Within CCSD(T)//PBE0-D3(BJ), the gas-phase reaction [GaBr]2 → 2 GaBr is found to have an enthalpy of dissociation at 298 K of 59.5 kJ/mol.
the gas-phase reaction [Ti(SH)4]2 → 2 Ti(SH)4 was studied in CCSD(T)//PBE0-D3(BJ) (remark: not checked against measurements), where its enthalpy of dissociation at 298 K equals 98.3 kJ/mol.
the gas-phase reaction [Nb(OH)5]2 → 2 Nb(OH)5 was studied in ωB97M-V//PBE0-D3(BJ) (remark: not checked against measurements), where its enthalpy of dissociation at 298 K equals 138.2 kJ/mol, its reaction Gibbs free energy at 298 K and 1 bar equals 66 kJ/mol, its reaction Gibbs free energy at 500 K and 1 bar equals 18 kJ/mol and its reaction Gibbs free energy at 700 K and 1 bar equals -30 kJ/mol.
Within CCSD(T)//PBE0-D3(BJ), the gas-phase reaction [CdH2]2 → 2 CdH2 (remark: not checked against measurements; the dimer is a loose pair) is found to have an enthalpy of dissociation at 298 K of 23.3 kJ/mol.
the gas-phase reaction [Ca(NEt2)2]2 → 2 Ca(NEt2)2 was studied in PBE0-D3(BJ) (remark: not checked against measurements), where its enthalpy of dissociation at 298 K equals 227.9 kJ/mol and its reaction entropy change at 298 K, 1 bar equals 234 J/(mol K).
the gas-phase reaction [ZnHBr]2 → 2 ZnHBr was studied in CCSD(T)//PBE0-D3(BJ) (remark: not checked against measurements), where its enthalpy of dissociation at 298 K equals 75.3 kJ/mol.
the gas-phase reaction [Hf(NCO)4]2 → 2 Hf(NCO)4 was studied in ωB97M(2)//PBE0-D3(BJ) (remark: not checked against measurements), where its enthalpy of dissociation at 298 K equals 114.4 kJ/mol.
Within ωB97M(2)//PBE0-D3(BJ), the gas-phase reaction [GeH2]2 → 2 GeH2 (remark: not checked against measurements) is found to have an enthalpy of dissociation at 298 K of 178.7 kJ/mol.
the gas-phase reaction [BMe2(OEt)]2 → 2 BMe2(OEt) was studied in ωB97M(2)//PBE0-D3(BJ) (remark: not checked against measurements), where its enthalpy of dissociation at 298 K equals 26.5 kJ/mol.
Within PBE0-D3(BJ), the gas-phase reaction [GaH2(NH2)]2 → 2 GaH2(NH2) (remark: not checked against measurements) is found to have an enthalpy of dissociation at 298 K of 189.4 kJ/mol and a reaction entropy change at 298 K, 1 bar of 189 J/(mol K).
Within ωB97M(2)//PBE0-D3(BJ), the gas-phase reaction [BMe2I]2 → 2 BMe2I (remark: not checked against measurements) is found to have an enthalpy of dissociation at 298 K of 3.8 kJ/mol.
the gas-phase reaction [MgMe2]2 → 2 MgMe2 was studied in PBE0-D3(BJ) (remark: not checked against measurements), where its enthalpy of dissociation at 298 K equals 107.7 kJ/mol and its reaction entropy change at 298 K, 1 bar equals 126 J/(mol K).
Within ωB97M(2)//PBE0-D3(BJ), the gas-phase reaction [BiI3]2 → 2 BiI3 (remark: not checked against measurements) is found to have an enthalpy of dissociation at 298 K of 49.9 kJ/mol.
Within CCSD(T)//PBE0-D3(BJ), the gas-phase reaction [LaMe3]2 → 2 LaMe3 (remark: not checked against measurements) is found to have an enthalpy of dissociation at 298 K of 230.5 kJ/mol.
Within PBE0-D3(BJ), the gas-phase reaction [Be(OMe)2]2 → 2 Be(OMe)2 (remark: not checked against measurements) is found to have an enthalpy of dissociation at 298 K of 237.1 kJ/mol and a reaction entropy change at 298 K, 1 bar of 242 J/(mol K).
the gas-phase reaction [Ag(OH)]2 → 2 Ag(OH) was studied in ωB97M-V//PBE0-D3(BJ) (remark: not checked against measurements), where its enthalpy of dissociation at 298 K equals 179.0 kJ/mol, its reaction Gibbs free energy at 298 K and 1 bar equals 132 kJ/mol, its reaction Gibbs free energy at 500 K and 1 bar equals 100 kJ/mol and its reaction Gibbs free energy at 700 K and 1 bar equals 69 kJ/mol.
the gas-phase reaction [Li(OtBu)]2 → 2 Li(OtBu) was studied in ωB97M(2)//PBE0-D3(BJ) (remark: not checked against measurements), where its enthalpy of dissociation at 298 K equals 235.8 kJ/mol.
the gas-phase reaction [Ba(NMe2)2]2 → 2 Ba(NMe2)2 was studied in PBE0-D3(BJ) (remark: not checked against measurements), where its enthalpy of dissociation at 298 K equals 204.1 kJ/mol and its reaction entropy change at 298 K, 1 bar equals 197 J/(mol K).
Within r2SCAN-D4//PBE0-D3(BJ), the gas-phase reaction [ZnMe(NEt2)]2 → 2 ZnMe(NEt2) (remark: not checked against measurements) is found to have an enthalpy of dissociation at 298 K of 110.2 kJ/mol.
Within CCSD(T)//PBE0-D3(BJ), the gas-phase reaction [GaFCl2]2 → 2 GaFCl2 is found to have an enthalpy of dissociation at 298 K of 162.3 kJ/mol.
the gas-phase reaction [BFCl2]2 → 2 BFCl2 was studied in CCSD(T)//PBE0-D3(BJ) (remark: not checked against measurements; the dimer is a loose pair), where its enthalpy of dissociation at 298 K equals 5.7 kJ/mol.
the gas-phase reaction [MoOCl4]2 → 2 MoOCl4 was studied in ωB97M(2)//PBE0-D3(BJ) (remark: not checked against measurements), where its enthalpy of dissociation at 298 K equals 48.4 kJ/mol.
the gas-phase reaction [Zr(SMe)4]2 → 2 Zr(SMe)4 was studied in PBE0-D3(BJ) (remark: not checked against measurements), where its enthalpy of dissociation at 298 K equals 200.2 kJ/mol and its reaction entropy change at 298 K, 1 bar equals 276 J/(mol K).
Within ωB97M-V//PBE0-D3(BJ), the gas-phase reaction [CaEt2]2 → 2 CaEt2 (remark: not checked against measurements) is found to have an enthalpy of dissociation at 298 K of 242.4 kJ/mol, a reaction Gibbs free energy at 298 K and 1 bar of 180 kJ/mol, a reaction Gibbs free energy at 500 K and 1 bar of 139 kJ/mol and a reaction Gibbs free energy at 700 K and 1 bar of 99 kJ/mol.
the gas-phase reaction [ZnCl(OH)]2 → 2 ZnCl(OH) was studied in ωB97M(2)//PBE0-D3(BJ) (remark: not checked against measurements), where its enthalpy of dissociation at 298 K equals 171.8 kJ/mol.
Within ωB97M-V//PBE0-D3(BJ), the gas-phase reaction [BH2(OH)]2 → 2 BH2(OH) (remark: not checked against measurements) is found to have an enthalpy of dissociation at 298 K of 29.5 kJ/mol, a reaction Gibbs free energy at 298 K and 1 bar of -25 kJ/mol, a reaction Gibbs free energy at 500 K and 1 bar of -62 kJ/mol and a reaction Gibbs free energy at 700 K and 1 bar of -99 kJ/mol.
the gas-phase reaction [Al(iBu)3]2 → 2 Al(iBu)3 was studied in PBE0-D3(BJ), where its enthalpy of dissociation at 298 K equals 78.0 kJ/mol and its reaction entropy change at 298 K, 1 bar equals 222 J/(mol K).
Within ωB97M-V//PBE0-D3(BJ), the gas-phase reaction [MnBr2]2 → 2 MnBr2 (remark: not checked against measurements; spin-contaminated; a ground state's spin is unsure) is found to have an enthalpy of dissociation at 298 K of 148.4 kJ/mol, a reaction Gibbs free energy at 298 K and 1 bar of 98 kJ/mol, a reaction Gibbs free energy at 500 K and 1 bar of 63 kJ/mol and a reaction Gibbs free energy at 700 K and 1 bar of 28 kJ/mol.
the gas-phase reaction [InH2Cl]2 → 2 InH2Cl was studied in ωB97M-V//PBE0-D3(BJ) (remark: not checked against measurements), where its enthalpy of dissociation at 298 K equals 131.2 kJ/mol, its reaction Gibbs free energy at 298 K and 1 bar equals 82 kJ/mol, its reaction Gibbs free energy at 500 K and 1 bar equals 48 kJ/mol and its reaction Gibbs free energy at 700 K and 1 bar equals 15 kJ/mol.
the gas-phase reaction [Zn(iBu)2]2 → 2 Zn(iBu)2 was studied in r2SCAN-D4//PBE0-D3(BJ) (remark: not checked against measurements; the dimer is a loose pair), where its enthalpy of dissociation at 298 K equals 23.2 kJ/mol.
Within RPBE//PBE0-D3(BJ), the gas-phase reaction W2O2Cl8 → 2 WOCl4 (remark: not checked against measurements) is found to have a ΔH_diss(298 K) of -33.2 kJ/mol.
Within ωB97M(2)//PBE0-D3(BJ), the gas-phase reaction [Cu(triaz)]2 → 2 Cu(triaz) (triaz: 1,3-diisopropyltriazenido) (remark: not checked against measurements; the functionals disagree widely) is found to have an enthalpy of dissociation at 298 K of 454.9 kJ/mol.